First-principles data

Within PBEsol on HSE06 geometries, a complex of a Si vacancy and a C vacancy (VSi–VC) in 3C-SiC (space group F-43m) (3C polytype, charge 0, spin 1, about C3v symmetry, nucleus: C with 4 Si at 1.88 to 1.91 Å, 2.98 Å from the atom with the most spin, mean of 6 alike) is found to have an isotropic ¹³C hyperfine coupling a of 5.48 MHz, an axial ¹³C hyperfine coupling b (A∥ = a + 2b) of 1.75 MHz and a net spin on the atom (in its Voronoi cell) of 0.032 electrons.